First-principles data

NiGa3V4O16 in P-1
functional: r2SCAN+U
calculated density: 4.42 g cm⁻³
signed distance to the hull of all other phases (positive above): 33 meV/atom

inverse spinel magnesium indate(121) surface in Imma
functional: r2SCAN
specific surface energy: 1.46 J/m2

ordered Ba0.5Sr0.5O in P4/mmm
functional: HSE06
E_form: -2.61 eV/atom

Li3LaN2 in I-42d
functional: HSE06
computed direct band gap: 2.78 eV

KSn2I4Br(001) surface in Cmcm
functional: r2SCAN
specific surface energy: 0.08 J/m2

Sr3Zn2As2S2 in C2/c
functional: HSE06
computed direct band gap: 2.39 eV

scheelite-type hafnium(IV) silicate in I4_1/a
functional: PBE0
computed direct band gap: 7.65 eV
computed E_gap with SO coupling: 7.48 eV
calculated density: 7.73 g cm⁻³
signed distance to the hull of all other phases (positive above): 77 meV/atom
observed: density = 7.76 g/cm³ (scheelite type); HfSiO4 (amorphous): band gap = 6.0 eV

stannite-type Cu2HgSiTe4
functional: HSEsol
computed direct band gap: 0.90 eV
calculated density: 6.61 g cm⁻³
signed distance to the hull of all other phases (positive above): -20 meV/atom
observed: density = 6.551 g/cm³ (stannite, 300 K, X-ray)